First-principles data

At the HSE06 hybrid DFT level, the (010) surface of AuGaSe2 (Pna21) (8.5 Å film) shows a calculated lowest direct bandgap of 2.940 eV. According to HSE06 hybrid DFT, FrSnTe3(001) (P-1) (7.1 Å slab) has a calculated lowest direct bandgap of 0.899 eV. At the HSE06 hybrid DFT level, a (11-20) film of Ba4CaTe5 (about 10 Å thick ({110} on the underlying cubic axes)) shows a calculated lowest direct bandgap of 2.408 eV. At the PBEsol+U level, TiRuO3(100) (P21/m) (10.4 Å slab) shows a calculated lowest direct bandgap of 0.289 eV.